Calculated properties

gas-phase reaction In(CF3)Cl2 → In(CF3)Cl + Cl; CCSD(T)//PBE0-D3(BJ) (remark: not checked against measurements); ΔH_diss(298 K) of the bond: 361.0 kJ mol⁻¹
the gas-phase reaction TaEt3 → TaEt2 + Et; r2SCAN-D4//PBE0-D3(BJ) (remark: a ground state's spin is unsure); ΔH_diss(298 K) of the bond: 258.4 kJ mol⁻¹
gas-phase reaction MoCl5(AsH3) → MoCl5 + AsH3; CCSD(T)//PBE0-D3(BJ); ΔH_diss(298 K) of the bond: 46.8 kJ mol⁻¹
gas-phase reaction InMe(OH)2 → In(OH)2 + Me; PBE0-D3(BJ) (remark: not checked against measurements); ΔH_diss(298 K) of the bond: 250.4 kJ mol⁻¹; reaction entropy at 298 K and 1 bar: 142 J/(mol K)
gas-phase reaction In(dmp)3 → In(dmp)2 + dmp, dmp: 3-dimethylaminopropyl; r2SCAN-D4//PBE0-D3(BJ) (remark: not checked against measurements); ΔH_diss(298 K) of the bond: 238.9 kJ mol⁻¹
gas-phase reaction InCl2(SH) → InCl2 + SH; ωB97M-V//PBE0-D3(BJ) (remark: not checked against measurements); ΔH_diss(298 K) of the bond: 295.1 kJ mol⁻¹; ΔrG (298 K, 1 bar): 251 kJ mol⁻¹; ΔrG (500 K, 1 bar): 221 kJ mol⁻¹; ΔrG (700 K, 1 bar): 191 kJ mol⁻¹
gas-phase reaction AlEt3(PMe3) → AlEt3 + PMe3; CCSD(T)//PBE0-D3(BJ); ΔH_diss(298 K) of the bond: 94.6 kJ mol⁻¹
gas-phase reaction Pb(OH)3 → Pb(OH)2 + OH; r2SCAN-D4//PBE0-D3(BJ) (remark: not checked against measurements); ΔH_diss(298 K) of the bond: 107.4 kJ mol⁻¹
the gas-phase reaction ZrF(NMe2)3 → Zr(NMe2)3 + F; PBE0-D3(BJ) (remark: not checked against measurements); ΔH_diss(298 K) of the bond: 643.1 kJ mol⁻¹; reaction entropy at 298 K and 1 bar: 132 J/(mol K)
gas-phase reaction GeH3(OH) → GeH2(OH) + H; PBE0-D3(BJ); ΔH_diss(298 K) of the bond: 333.0 kJ mol⁻¹; reaction entropy at 298 K and 1 bar: 119 J/(mol K)
gas-phase reaction Ti(OMe)4(SMe2) → Ti(OMe)4 + Me2S; ωB97M(2)//PBE0-D3(BJ) (remark: not checked against measurements); ΔH_diss(298 K) of the bond: 34.8 kJ mol⁻¹
gas-phase reaction TaO(OEt)3 → TaO(OEt)2 + OEt; r2SCAN-D4//PBE0-D3(BJ) (remark: not checked against measurements); ΔH_diss(298 K) of the bond: 457.8 kJ mol⁻¹